Crystal & Symmetry & Functional & Result \\
\hline
monoclinic Nb4W3 & C2/m & DFT (PBEsol) & atomic volume 16.6 A^3/atom \\
orthorhombic Cu2Al & Cmcm & DFT (PBEsol) & theoretical VBM–CBM gap 0.00 eV \\